Computed values

According to RPBE on r²SCAN geometries, Li_Zr in ZrC (Fm-3m, #225) (Δμi ≤ 0 and vacancy E_f ≥ 0 as the only bounds on the rich limits, no limits from other compounds) (remark: not checked against measurements) has a heat of solution of bulk lithium at the Zr-rich limit of 4.87 eV and a heat of solution of bulk lithium at the C-rich limit of 4.00 eV. At the PBEsol on r²SCAN geometries level, Rh_Ru in Ru2Al3 (I4/mmm, #139) (remark: not checked against measurements) shows a heat of solution of rhodium (references: bulk Rh and bulk Ru) of -0.83 eV. According to r²SCAN+rVV10 on rescaled r²SCAN geometries, S_i in Ti2N (P4_2/mnm, #136) (energetically preferred kick-out site, S on the N site with the N atom pushed off-lattice, S coordinated by 6 Ti, S2 molecule as S source) (remark: not checked against measurements; the lowest interstitial has a host atom off its site, which may take a high barrier to reach; in the undisturbed crystal it would dissolve less, bind to vacancies more strongly and perhaps move faster) has a solution energy without ZPE correction of -0.94 eV and a solution energy including r2SCAN zero-point energy of -0.88 eV. According to RPBE on rescaled r²SCAN geometries, the V_Si–P complex in RhSi (Pnma, #62) (P coordinated by 6 Rh and 2 Si, vacancy formation energy included, P from PH3 releasing H2, removed Si referenced to elemental Si) (remark: not checked against measurements) has a solution energy without ZPE correction of 0.41 eV and a solution energy including r2SCAN zero-point energy of 0.24 eV. At the RPBE on r²SCAN geometries level, an added Pd atom in a-Ti47N33O20 (initially placed in the largest voids and relaxed, averaged over sites) (remark: not checked against measurements; a learned potential made the glass) shows a solution energy relative to bulk Pd of 1.44 eV. At the PBEsol on r²SCAN geometries level, Ca_Ta in TaN (P-6m2, #187) (remark: not checked against measurements; a structure wasn't relaxed in its final electronic state) shows a heat of solution of calcium (references: bulk Ca and bulk Ta) of 2.78 eV. According to r2SCAN meta-GGA, interstitial Ge in TiSi (Pnma) (remark: not checked against measurements; it pushes an atom of Si off its site) has a solution energy of Ge relative to bulk Ge of 4.36 eV. According to r2SCAN meta-GGA, Au_i in Pd2Si (P-62m, #189) (remark: not checked against measurements) has a solution energy of Au relative to bulk Au of 0.68 eV. According to r2SCAN meta-GGA, an interstitial Y atom in amorphous hydrogenated silicon carbonitride, a-SiCN:H, containing 21 at.% H (charge +3, Fermi level at the gap centre, ⟨lowest-energy site⟩ averaged over the simulation cells) (remark: not checked against measurements; the glass is a bond-switching model; the guest binds to a flaw of the glass in some cells; the glass settled further in some cells) has a solution energy relative to bulk Y of -0.36 eV and a solution energy relative to a free Y atom of -4.47 eV. At the DD-PBE0 on r²SCAN geometries level, a single Co interstitial in amorphous SiOₓ, x = 1.75 (charge -1, Fermi level at the gap centre, ⟨lowest-energy site⟩ averaged over the simulation cells) (remark: not checked against measurements; the glass is a bond-switching model; this method may prefer other sites) shows a solution energy relative to a free Co atom of 2.24 eV. According to PBEsol on r²SCAN geometries, an extra Ir atom in amorphous CaMgSi2O6 (charge +3, Fermi level at mid-gap, mean over cells' lowest sites) (remark: not checked against measurements; a learned potential made the glass) has a solution energy relative to bulk Ir of 4.83 eV and a solution energy relative to a free Ir atom of -3.54 eV. At the r²SCAN+rVV10 on rescaled r²SCAN geometries level, the V_Ni–B complex in Ni2Si (Pnma, #62) (the lowest of the inequivalent Ni sites, B next to 8 Ni, one Si atom moved from its own site to a site of Ni, including the vacancy's formation, B taken from α-rhombohedral B, removed Ni referred to the pure element) (remark: not checked against measurements) shows a solution energy without ZPE correction of 2.58 eV.